Simulation summary

| Formula | Symmetry | Case | Method | Remark | Result |
|---|---|---|---|---|---|
| (111)-oriented bixbyite In₂O₃ with 1.7 oxygen atoms per nm² of its clean surface exchanged for fluorine at 2 F per O | - | removal of one surface atom as InF3(g), 1.78 nm^2 surface supercell | rev-vdW-DF2//r2SCAN+rVV10 | not checked against measurements; an upper bound | removal energy at the easiest site found, with any ligands taken from the surface 6.41 eV |
| gas-phase ion-pair formation e⁻ + SnCl4(NMe3) → SnCl3(NMe3)⁺ + Cl⁻ + e⁻ | - | - | ωB97M-V//ωB97X-D3(BJ) | not checked against measurements | 0 K thermochemical threshold energy 6.29 eV |
| amorphous 2:1:3 indium-gallium-zinc oxide | - | Zn atom (bonded to 4 O at 1.98 to 2.06 Å), pristine, quenched model 1 | LAK on r2SCAN geometries | such values missed their lab check; a learned potential made the glass | C_Q (e²qQ/h) of ⁶⁷Zn 13.7 MHz |
| rutile GeO2 | P42/mnm | vacancy of Ge, charge 0, spin 1, about Cs symmetry, nucleus: Ge with 6 O at 1.78 to 2.13 Å, 2.83 Å from the atom with the most spin | hybrid DFT (HSE06) | a lower, rearranged state exists; the state is in doubt; the ground state is unsure; the isotropic part lacks core polarization | ⁷³Ge hyperfine principal value A1 (ordered by increasing magnitude) -0.57 MHz; intermediate-magnitude principal value of the ⁷³Ge hyperfine tensor 1.04 MHz; principal ⁷³Ge HFCC of greatest magnitude 1.10 MHz |
| AlMe3 adsorbed on fluorinated wurtzite ZnO(0001), with 5.6 bridging F per nm² | - | coverage 0.92 per nm², reacted: split into AlC2H6 (on F and Zn) and CH3 (on Zn), 1 Al-C bond opened | RPBE-D3//r2SCAN+rVV10 | not checked against measurements; the slab has an unscreened polarization field; counts from the monomer, though the vapour can be largely dimers; other products may be lower | reactive chemisorption energy, gas-phase reference (negative = exothermic) -3.01 eV |
| N on O's site in amorphous In-Ga oxide (In:Ga = 3:1) | - | charge +1, as N bonded to an O, with O bonded to In at 2.18 Å, In at 2.58 Å, and N bonded to In at 2.11 Å, In at 2.16 Å, In at 2.23 Å | DFT (r2SCAN) | a learned potential made the glass | d_O-N 1.496 Å; highest defect-mode frequency in the harmonic, fixed-host approximation 798 1/cm; atoms-in-molecules (AIM) charge on that oxygen atom -0.88 e; atoms-in-molecules (AIM) charge on that nitrogen atom -0.85 e |
| amorphous 3:2:1 indium-gallium-zinc oxide | - | O atom (bonded to 1 In and 2 Ga; 2.67 Å from the defect) at an O vacancy holding one H (charge -1; as H on metal; the missing O was bonded to 2 In and 2 Ga; nearest metals In at 2.0 Å, In at 2.3 Å, Ga at 2.3 Å, Ga at 2.3 Å and In at 2.9 Å) | HSE06 on r2SCAN geometries | such values missed their lab check; a learned potential made the glass; it may ionize in a larger cell; metals trap two of the electrons, and in HSE06 such forms are almost never as stable as charge +1; the sign means little, as η is near 1 | ¹⁷O quadrupolar coupling constant C_Q -5.22 MHz |
| amorphous 3:1:1 indium-gallium-zinc oxide | - | In atom (with a share of the trapped electrons; neighbours O at 2.12, 2.17, 2.19, 2.36 and 2.41 Å; nearest metal In at 3.04 Å; 3.37 Å from the defect) at interstitial H (charge -1; as a hydroxyl; nearest metals In at 2.5 Å, In at 2.6 Å, In at 2.7 Å, Zn at 2.8 Å and In at 2.8 Å) | DFT (r2SCAN) | a learned potential made the glass; metals trap two of the electrons, and in HSE06 such forms are almost never as stable as charge +1; includes a lasting rearrangement of the glass | change in s-orbital occupation in the atomic sphere relative to the same atom in the defect-free structure 0.05 |
| Y2Ni3Si5 | Ibam | r2SCAN structure, axes c < a < b | LAK + Boltzmann transport with a constant mean free path | the same calculation in r2SCAN missed its lab check | Hall carrier density at 295 K from the absolute value of the average Hall coefficient 0.700 ×10²² cm⁻³; 295 K Hall mobility per nm of MFP 3.74 cm2/V·s |
| BuOH adsorbed on Ru(0001), with a full layer of H in fcc hollows | - | coverage 0.99 per nm², intact | r2SCAN+rVV10 | - | closest-contact distance between adsorbate H and surface Ru atoms not bonded to each other 2.94 Å |
| iPr-amd* + CH₃OH* → HiPr-amd* + CH₃O* on the Co(0001) surface | - | HiPr-amd: N,N'-diisopropylacetamidine, iPr-amd: N,N'-diisopropylacetamidinate | harmonic transition-state theory on optB88-vdW//rev-vdW-DF2 | the same calculation in rev-vdW-DF2 missed its lab check on barriers | log10 of the forward rate constant in s⁻¹ at 200 °C, per site at unit coverages 8.7; log10 of the forward rate constant in s⁻¹ at 300 °C, per site at unit coverages 9.2; log10 of the forward rate constant in s⁻¹ at 400 °C, per site at unit coverages 9.6; log₁₀(k_−1/s⁻¹), reverse step, per site with θ = 1 for each reacting adsorbate, T = 300 °C 7.6 |
| methylated a-SiO₂ (SiOCH model) with 2.8 Si-CH₃ and 1.4 OH per nm² | - | reaction C-H* + RuO4 → C-(RuO4·H)* at a full inhibitor layer of octylphosphonic acid (bound by OctPO3H2 + OH* → PC8H18O3* + H2O; 0.7 per nm²), 1.45 nm² periodic slab, gas held at 10 Pa | transition-state theory on HSE06-D3(BJ)//r2SCAN+rVV10 | not checked against measurements; an unconfirmed saddle; one patch of a glass that a learned potential made; the slab may have a lower form; with estimated vibrations | decadic logarithm of the rate coefficient in s⁻¹ for reaction out of the adsorbed state at 250 °C 1.5 |
| rhombohedral YNi₁₂B₆ | R3̄m, No. 166 | cell and coordinates from the r²SCAN meta-GGA | r2SCAN + spin-orbit coupling | - | ⟨vF⟩ 3.09 ×10⁵ m/s |
| a layer of atomic O on the Rh(100) surface | - | 10.4 O atoms/nm² | rev-vdW-DF2 | this method missed its lab check on pure metals; the layer reconstructs the surface, and other reconstructions may be lower | mean adsorption energy per O atom (O taken from gaseous H2O minus H2, negative if exothermic) 0.57 eV |
| hexagonal titanium diboride (TiB₂) | P6/mmm, No. 191 | bound H–vacancy pair, with the vacancy on the Ti site, | DFT (r2SCAN) | not checked against measurements | common logarithm of the vacancy content per matrix atom that puts half of the H in H–vacancy complexes at 100 °C -17.4; common logarithm of the vacancy content per matrix atom that puts half of the H in H–vacancy complexes at 400 °C -10.1; common logarithm of the vacancy content per matrix atom that puts half of the H in H–vacancy complexes at 800 °C -6.8 |
| zinc-doped Hf₀.₅Zr₀.₅O₂ in the polar Pca2_1 phase, Zn on 3.12% of cation sites with compensating V_O on 1.56% of O sites | - | one Zr₁₆Hf₁₅ZnO₆₃ quasi-random supercell as a single-domain (001) film, equibiaxial strain of -2%, Voigt axes set with 1 on the long axis and 3 on the polarization vector counted from the fluorite structure | DFT (LDA) | not checked against measurements | elastic tensor component C44 84 GPa; elastic tensor component C55 94 GPa; elastic tensor component C66 138 GPa |
| amorphous 1:3:2 indium-gallium-zinc oxide | - | O atom (bonded to 1 In and 2 Ga; 3.95 Å from the defect) at an O vacancy (charge +2; the missing O was bonded to 2 In and 1 Ga; nearest metals Ga at 2.0 Å, Ga at 2.4 Å, In at 2.4 Å, In at 3.0 Å and Ga at 3.0 Å) | HSE06 on r2SCAN geometries | such values missed their lab check; a learned potential made the glass; includes a lasting rearrangement of the glass | ¹⁷O quadrupolar coupling constant C_Q 4.94 MHz |
| amorphous In-Ga-Zn oxide (In:Ga:Zn = 5:1:6) | - | O atom (bonded to 3 In and 1 Zn at 1.94 to 2.25 Å), defect-free, quenched sample 3 | LAK on r2SCAN geometries | such values missed their lab check; a learned potential made the glass; the sign means little, as η is near 1 | ¹⁷O quadrupolar coupling constant C_Q -1.83 MHz |
| amorphous InGaZnO₄ | - | O atom (bonded to 1 Ga and 2 Zn; 3.87 Å from the defect) at interstitial H (charge +1; as a hydroxyl; nearest metals Zn at 2.4 Å, Zn at 2.5 Å, Zn at 2.5 Å, In at 2.7 Å and Ga at 2.9 Å) | HSE06 on r2SCAN geometries | such values missed their lab check; a learned potential made the glass | ¹⁷O quadrupolar coupling constant C_Q 5.46 MHz |
| wurtzite AlN with Gd on 16.7% of the cation sites | - | (0001) film at +1% biaxial strain, one quasi-random Al40Gd8N48 cell | DFT (r2SCAN) | not checked against measurements | a-axis length 3.265 Å; c-axis length 5.076 Å |
| H-terminated Si(100)-(2×1) (one H per dimer atom) | - | etch step F2(g) → F (on a further Si) + F (on the site's own Sn and its neighbour Si), with the surface's Sn-Si parted (the first reaction of F2 near the Sn-Si back bond of (*Si)2(*SiH)SnH; Sn in place of the reacting Si atom), supercell cross-section 1.18 nm² | r2SCAN+rVV10 | - | zero-point energy difference, product minus isolated reactants 0.06 eV |
| β-Si3N4(0001) with 6.0 OH and 6.0 NH per nm² | - | reaction O-H* + butanal → O-(butanal·H)*, 1.50 nm² cell | optB88-vdW//r2SCAN+rVV10 | r2SCAN+rVV10 missed its lab check on barriers; an unconfirmed saddle; the slab has a lower form | activation barrier relative to the adsorbed state 0.77 eV; ETS relative to the separated reactants -0.08 eV |
| rock-salt MgO with 2 Be for Mg in 16 formula units | - | one quasi-random cell, (001) film clamped to the lattice of VN, space group P1, pseudocubic axes a ≤ b | DFT (PBEsol) | not checked against measurements; includes local shifts around the defects | average Mg polar off-centering along a 0.017 Å; site-averaged Mg polar displacement δb 0.005 Å; polar displacement parallel to c averaged over magnesium sites 0.038 Å; formal-charge ionic polarization 18.5 μC/cm² |
| gas-phase silylation reaction NbF₅ + SiHCl₃ → Nb(SiCl₃)F₄ + HF | - | - | PBE0-D3(BJ)//ωB97X-D3(BJ) | not checked against measurements | ΔH_rxn at 298 K 147.7 kJ mol⁻¹ |
| trigonal Cu₂Al₃ | P3̄m1, No. 164 | vacant Cu site (Vac(Cu)) | RPBE + transition-state theory with r2SCAN vibrations | the same calculation in r2SCAN missed its lab check on diffusion in compounds; a lower path may exist | log10 D_defect (cm²/s) at 300 °C, in-plane (⊥ c) -12.0 |
| MgF2(110) | - | reaction Mg* + F* + HI(g) → MgI* + HF(g) at a top Mg atom (originally bonded to 5 F), 1.58 nm² cell | ωB97M-V//r2SCAN+rVV10 | not checked against measurements | ligand uptake energy (negative = exothermic) 0.48 eV |
| a-Al₂O₃ (7.2 OH/nm²) | - | W(CO)6 adsorbed on a full inhibitor layer of (dimethylamino)trimethylsilane (bound by SiMe3(NMe2) + H* → SiC3H9* + C2H7N; 2.7 per nm²), less one molecule per cell,, simulation cell cross-section 1.11 nm² | r2SCAN+rVV10 | not checked against measurements; one patch of a glass that a learned potential made; the slab has a lower form | energy change on adsorption of the intact molecule (negative if bound) -0.70 eV |
| orthorhombic YIrSn | Pnma, No. 62 | at the r2SCAN equilibrium geometry, lattice constants ordered b < a < c | HSE06 + Boltzmann transport with a constant relaxation time | the same calculation in r2SCAN missed its lab check on Hall coefficients for a constant mean free path; a component's sign depends on the scattering that is assumed; so anisotropic that a polycrystal's value can lie far from the mean | ordinary Hall coefficient for B ∥ a and ωcτ ≪ 1 at 295 K (RH < 0 for electrons) 7.84 ×10⁻¹⁰ m³/C; ordinary Hall coefficient R0 at 295 K in a weak field parallel to b (negative for electron-like carriers) 3.02 ×10⁻¹⁰ m³/C; ordinary part of the weak-field Hall coefficient at 295 K for H//c (RH < 0 if electron-like) 2.73 ×10⁻¹⁰ m³/C; 295 K ordinary Hall coeff. (low field, avg. over directions, − for electrons, + for holes) 4.53 ×10⁻¹⁰ m³/C |
| SiCl₃CH₂CHCH₂(ads) → SiCl₂CH₂CHCH₂(ads) + Cl(ads) on NiSi(111) with mixed Ni/Si termination | - | - | RPBE//rev-vdW-DF2 | not checked against measurements | reaction energy relative to isolated adsorbed species, without coadsorbate interactions -0.91 eV |
| cubic cobalt disilicide (CoSi₂) | Fm3̄m, No. 225 | Si-site Re (Re(Si)) | PBEsol + defect scattering theory | not checked against measurements | specific residual resistivity (dilute limit) 16.4 μΩ cm per at.% |
| gas-phase reaction Ge(OiPr)4 → Ge(OiPr)3 + OiPr | - | - | PBE0-D3(BJ) | - | Ge-O bond distance to the departing ligand in the reactant complex 1.751 Å; total Mayer-Wiberg bond order to the leaving ligand 0.78; relaxed force constant of the bond that breaks 404 N/m; sum of Bader atomic charges over the leaving ligand in the reactant -0.62 e; unrelaxed electronic dissociation energy 400 kJ mol⁻¹ |
| Mg-substituted wurtzite ZnO (16.7% cation-site substitution) | - | film orientation (0001), +3% biaxial strain, Zn₄₀Mg₈O₄₈ simulation cell, one quasi-random structure | DFT (r2SCAN) | not checked against measurements | longitudinal bulk acoustic wave velocity along the c axis, open circuit 5.99 km s⁻¹ |